First-principles data

| Formula | Case | Method | Remark | (0/2−) transition level below the conduction band [eV] |
|---|---|---|---|---|
| oxygen interstitial (O_i) in a-In-Ga-Zn-O with In:Ga:Zn = 1:4:1 | where at net charge 0 the defect is a peroxide dumbbell, its two O ends bound to Ga at 1.95/2.09 Å and 1.92/1.96 Å respectively | DFT-HSE06 | a learned potential made the glass; not checked against measurements, and a related check on crystals missed; the RPA puts such levels lower in energy; one site in one model | 1.50 |